First-principles data

Crystal & Symmetry & Functional & Computed E$_{gap}$ [eV] \\
\hline
AlPS$_4$ & #16 & PBE+D3(BJ) & 2.5 \\